Simulation summary

SiO2(101) (α-cristobalite, 4.9 single silanols/nm²), band of the O-H stretch of OH bonded to Si (one mode per cell) at the reacting site before the step O-SiH2I* + H2O → O-SiH2(OH)* + HI (earlier: SiH2I2 binds at O-H and loses I as HI), A_cell = 1.6 nm² | r2SCAN+rVV10 (remark: such values missed their lab check in r2SCAN+rVV10) | harmonic wavenumber: 3838 cm⁻¹ | band position with Morse anharmonic correction: 3653 cm⁻¹ | ω_harm (D in place of H): 2795 cm⁻¹